Formula	Space group	Method	Result
Y₅SiSe₄	I4/m, tetragonal	r2SCAN	density of states within about 0.2 eV of the Fermi level 0.420 states/eV per atom
C15 PuPt₂	-	PBEsol+SOC	density of states within about 0.2 eV of the Fermi level 2.251 states/eV per atom; largest spin moment on one atom 4.674 μB; largest orbital moment on one atom, in size 2.566 μB
Ru2Ir2Co	R3m	BEEF-vdW	density of states within about 0.2 eV of the Fermi level 1.130 states/eV per atom; spin polarisation near the Fermi level -8.97 %; largest spin moment on one atom 1.489 μB
Sc₅HfCu₄	P4/mmm, tetragonal	MGGAC	density of states within about 0.2 eV of the Fermi level 0.750 states/eV per atom